| formula | system | theory | remark | Mo 3d5/2 core-level binding energy relative to EF (calibrated against one experimental peak) [eV] | ΔBE(Mo 3d5/2) vs. the substrate peak [eV] |
|---|---|---|---|---|---|
| bare Mo(110) | surface Mo atom (bonded to H and 10 Mo, and to C and Co of the adsorbate; 0.1 Å above the adsorbate-free surface's top heavy atom) beside intact adsorbed CoCp2, coverage 0.89 per nm² | PBEsol ΔSCF on r²SCAN+rVV10 geometries | its lab check passed, but had no case like this; partly dissociated, with a bond stretched by over 18% | 227.84 | -0.06 |